Computed values

With r²SCAN+rVV10, we obtain for VTe2 (space group P-3m1) a net magnetization of 0.43 μB/atom.

With HLE16, we obtain for Cu2CoI4 (space group Fmm2) (+2.25% biaxial strain in the (001) plane) a net magnetization of 0.00 μB/atom.

With r2SCAN meta-GGA, we obtain for AgCo2Mg6 (space group P-3m1) a net magnetization of 0.35 μB/atom.

Calculations on B2 FeRh (constrained to the RhGa lattice) with rSCAN yield a net magnetization of 2.19 μB/atom. As measured, unstrained FeRh (CsCl-type, Pm-3m) has a saturation moment per atom of 1.85 μB (polycrystal, 52.0 at.% Rh; high-temperature ferromagnetic phase, extrapolated to 0 K, magnetization).

With DFT (PBEsol), we obtain for Fe5Mn2Ti (space group I4/mmm) (pressure: 10 GPa) (remark: doubtful) a net magnetization of 0.47 μB/atom.

With BEEF-vdW, we obtain for D019 InNi3 (pressure: 4 GPa) a net magnetization of 0.12 μB/atom.

Calculations on Cr2S2ClI (space group Pmm2) with DFT-LDA yield a net magnetization of 1.00 μB/atom.

Calculations on Hg2Mn2MgTe5 (space group Cm) with WC yield a net magnetization of 1.00 μB/atom.

With DFT (PBEsol), we obtain for Zr2Gd2O7 (space group C2/m) a net magnetization of 1.27 μB/atom.

With r2SCAN meta-GGA, we obtain for V2MgO4 (space group I4_1/amd) (pressure: 2.5 GPa) a net magnetization of 0.00 μB/atom.

With r2SCAN meta-GGA, we obtain for Fe4PtZr5 (space group P4/mmm) (ferromagnetic (110) sheets with alternating magnetization) a net magnetization of 0.00 μB/atom.

With DFT-LDA, we obtain for CoIr3 (space group I4/mmm) (-2% uniaxial strain parallel to [001]) a net magnetization of 0.00 μB/atom.